Calculated properties

HSE06 hybrid DFT predicts that the Ca(C) defect in 4H-SiC (on the 2b site with 4 Si neighbours at a mean 1.88 Å) has a distance from the Ca atom to its nearest neighbour, Si (charge +1) of 2.41 Å, a displacement of the Ca atom from the lattice site (charge +1) of 0.95 Å, a distance from the Ca atom to its nearest neighbour, C (charge 0) of 2.21 Å, a displacement of the Ca atom from the lattice site (charge 0) of 1.50 Å, a distance from the Ca atom to its nearest neighbour, C (charge -1) of 2.40 Å and a displacement of the Ca atom from the lattice site (charge -1) of 0.88 Å.

DD-RSH-CAM predicts that the Ca(Si) defect in GeSi3 (P-4m2, #115) (an ordered alloy, on the 2g site with 2 Si + 2 Ge neighbours at a mean 2.38 Å) (remark: this charge state isn't settled) has a distance from the Ca atom to its nearest neighbour, Si (charge -2) of 2.81 Å and a displacement of the Ca atom from the lattice site (charge -2) of 1.01 Å.